## uncovered (111) face of iridium, S atom (bonded to 2 H, and to Ir of the surface) of intact adsorbed H2S, surface coverage 0.98 nm⁻²
PBEsol ΔSCF on r2SCAN+rVV10 geometries results
remark: at best metastable, as a reacted form is lower
BE(S 2p3/2) relative to the Fermi edge with single-line experimental calibration: 163.85 eV

## first intermediate in the aqueous cleavage of the Si-O bond of Si(OSiH3)(OH)2-OSiH3 (a cluster model of SiO2) by HF2⁻ with NH4⁺, 3 further explicit waters, etchant at 1 mol/L, its parts already together, associative path; at this point: adduct
ωB97M-V/SMD//B3LYP-D4 results
Si-O WBO (bond to leaving group): 0.67
charge of the central Si in Knizia's intrinsic atomic orbital scheme: 1.89 e
IAO atomic charge on the departing O atom: -1.02 e
Si-F Wiberg bond order (new bond): 0.43

## an adatom of Se on free-standing monolayer 2H-MoS2
r2SCAN+rVV10 results
remark: not checked against measurements
binding energy of the free neutral atom to the sheet (positive if bound): 1.52 eV

## amorphous Al2O3 with 7.2 OH per nm², O atom (bonded to C, and to Al of the surface) of intact adsorbed CoCp(CO)2, coverage 0.90 per nm²
HSE06 ΔSCF on r2SCAN+rVV10 geometries results
remark: its lab check passed, but had no case like this; one small patch, and a learned potential made the glass; the surface is metastable, as it has a lower form
oxygen 1s ionisation energy referred to the adsorbate-free surface's vacuum level after calibration against a single measured line: 539.25 eV
O 1s BE shift from the substrate signal: 3.26 eV

## gas-phase ion-pair formation e⁻ + InMe3(NMe3) → InMe3⁻ + NMe3⁺ + e⁻
r2SCAN-D4//ωB97X-D3(BJ) results
remark: not checked against measurements
E_th (thermochemical, 0 K): 7.94 eV

## Cp2Ru on a clean Rh(111) surface, intact molecule, surface coverage 1.01 nm^-2
r2SCAN+rVV10 results
remark: this method missed its lab check; partly dissociated, with a bond stretched by over 18%; at best metastable, as a reacted form is lower in r2SCAN+rVV10
E_ad (negative values indicate attraction to the surface): -2.05 eV

## diffusion of subsurface H toward the stepped Mo(321) surface, the most weakly bound atom of an adsorbed layer of 14.4 H atoms/nm² (8 per cell), with the others left on the surface, from its most stable site up to 2.15 Å deep to that on the surface, no tunneling
r2SCAN+rVV10 + harmonic transition-state theory on rescaled rev-vdW-DF2 geometries and vibrations results
remark: not checked against measurements; almost no barrier, so only a formal rate
log10 of the rate coefficient in 1/s at 200 °C: 13.0
log10 of the rate coefficient in 1/s at 300 °C: 13.1
log10 of the rate coefficient in 1/s at 400 °C: 13.1

## clean (110) surface of RuAl, C atom (in C2H5Ga; bonded to 3 H and C) of reacted GaEt3 (split into C2H5Ga (on Al and Ru) and 2 × C2H5 (on Ru)), surface coverage 1.00 nm⁻²
r2SCAN ΔSCF on r2SCAN+rVV10 geometries results
remark: its lab check passed, but had no case like this; other products may be lower; the hole is probably overscreened in this small cell; a charge-transfer final state, so the main line may lie higher
BE(C 1s) relative to the Fermi edge with single-line experimental calibration: 285.04 eV

## gas-phase reaction Ir(allyl)(C2H4)2 + H2 → IrH(C2H4)2 + propene
ωB97M-V//PBE0-D3(BJ) results
remark: not checked against measurements
ΔH_298K for the reaction: 77.8 kJ mol⁻¹
reaction free energy at 298 K and 1 bar: 53 kJ mol⁻¹
reaction free energy at 500 K and 1 bar: 37 kJ mol⁻¹
reaction free energy at 700 K and 1 bar: 23 kJ mol⁻¹

## a-InGaZnO4, O atom (bonded to 2 In and 1 Ga at 1.81 to 2.32 Å), melt-quench model no. 5, without defects
HSE06 on r2SCAN geometries results
remark: such values missed their lab check; a learned potential made the glass
¹⁷O C_Q: -5.01 MHz

## gaseous WCl(NH2)5
PBE0-D3(BJ) results
permanent dipole moment: 4.09 D
HOMO level: -6.66 eV
calculated HOMO–LUMO gap: 4.60 eV
zero-point vibrational energy: 351.3 kJ mol⁻¹
S° at T = 298 K: 428 J/(mol K)
harmonic IR peak position of the most intense band: 1531 1/cm

## SrF2(111) facet, reaction Sr(acac)* + F* + Sn(acac)2(g) → Sr(acac)2* + SnF(acac)(g) at a top Sr atom (originally bonded to 7 F), surface unit cell of 1.29 nm²
rev-vdW-DF2//r2SCAN+rVV10 results
remark: not checked against measurements; crowded by its periodic images
reaction energy for uptake of the ligand: 0.12 eV